Simulation summary

We ran DFT-PBEsol on Ag2MgHgAs2S6 (P1) (uniaxial strain ε = +1.5% along [100]) and found that its electron effective mass m* is 0.43 m0.
When Zn2SSe (P3m1) (-0.8% (0001) biaxial strain) is calculated with DFT (LDA), the electron effective mass m* is 0.13 m0.
When Mo2F5 (C2/c) is calculated with DFT-r2SCAN (remark: not the ground state; doubtful), the electron effective mass m* is 1.18 m0.
We ran BLYP on SnSi3O8 (P3m1) (fixed GeSi3O8 cell) and found that its electron effective mass m* is 0.81 m0.
We ran DFT-PBEsol on Pb2ZrHfO6 (I4mm) and found that its electron effective mass m* is 0.32 m0.
When SrPbSbI (Pmm2) (fixed SrPbAsI cell) is calculated with PBE+D3(BJ), the electron effective mass m* is 0.80 m0.
When ilmenite AgSbO3 (R-3) is calculated with r2SCAN+rVV10, the electron effective mass m* is 0.24 m0.
We ran rSCAN on ZrGeSiO6 (P2) (on the lattice of TiGeSiO6) and found that its electron effective mass m* is 0.60 m0.
We ran DFT (LDA) on half-Heusler TaFeSb (F-43m) (+0.5% biaxial strain in the (001) plane) (remark: doubtful) and found that its electron effective mass m* is 0.33 m0.
When cubic strontium magnesium tungstate (P = 2 GPa) is calculated with DFT-PBEsol (remark: doubtful), the electron effective mass m* is 1.04 m0.
We ran GFN1-xTB (tight binding) on AlB3N4 (Imm2) (P = 1.5 GPa) and found that its electron effective mass m* is 0.92 m0.
We ran revPBE on lithium bismuthate (R-3) and found that its electron effective mass m* is 0.35 m0.
When cobalt fluoride (P4_2/mnm) is calculated with DFT-r2SCAN (remark: not the ground state; doubtful), the electron effective mass m* is 8.08 m0.
We ran DFT-r2SCAN on SnZnSi2O6 (C2/c) (remark: doubtful) and found that its electron effective mass m* is 1.17 m0.
We ran DFT (LDA) on MgGeO2 (P4/nmm) and found that its electron effective mass m* is 0.48 m0.
We ran RPBE on PbTiO2Se (P4mm) (remark: doubtful) and found that its electron effective mass m* is 0.89 m0.
We ran DFT-PBEsol on HfTiZr2O8 (P-42m) (remark: doubtful) and found that its electron effective mass m* is 2.58 m0.
When LaScF6 (P-3m1) is calculated with WC (remark: doubtful), the electron effective mass m* is 5.60 m0.
We ran mBJ on AgInSSe (Cc) (fixed AgGaSSe cell) and found that its electron effective mass m* is 0.21 m0.
We ran DFT-r2SCAN on Al4Sb3As (P-43m) and found that its electron effective mass m* is 0.18 m0.
We ran PW91 on lutetium niobate (P2_1) and found that its electron effective mass m* is 1.97 m0.
We ran DFT-PBEsol on GaB2N2P (P3m1) and found that its electron effective mass m* is 0.42 m0.
We ran GFN1-xTB (tight binding) on WSSe (P-3m1) (-1% uniaxial strain along [11-20]) (remark: doubtful) and found that its electron effective mass m* is 0.67 m0.
We ran optB88-vdW on La2LuAlO6 (C2/m) (uniaxial strain ε = -1.2% along [010]) and found that its electron effective mass m* is 0.87 m0.